Simulation summary

Formula  Space group  Case  Functional  Poisson's ratio (Hill average)  Longitudinal speed of sound in a polycrystal [km/s]  Transverse speed of sound in a polycrystal [km/s]  Elastic Debye temperature [K]  measured
beta-F2Pb  -  -  PBE  0.347  3.602  1.741  222.5  Poisson's ratio 0.333 (fluorite, single crystal, 300 K, Hill average of single-crystal constants, ultrasonic pulse), longitudinal speed of sound 3.431 km/s (fluorite, single crystal, 300 K, Hill average of single-crystal constants, ultrasonic pulse), transverse speed of sound 1.717 km/s (fluorite, 300 K, Hill average of single-crystal elastic constants, ultrasonic pulse), Debye temperature 218.8 K (fluorite, single crystal, 298 K, from elastic constants, from Hill average velocities, resonance)
zinc-blende CdTe  F-43m  -2.4% biaxial strain in the (001) plane  PBEsol  0.362  3.252  1.513  157.1  unstrained CdTe (cubic, F-43m): Debye temperature 160 K; unstrained CdTe (zincblende, F-43m): Poisson's ratio 0.41, longitudinal speed of sound 3.35 km/s, transverse speed of sound 1.7 km/s (300 K)